Computed values

We ran r2SCAN meta-GGA on W2ReN3 (P4/mmm) and found that its atomic volume is 11.3 Å³ per atom.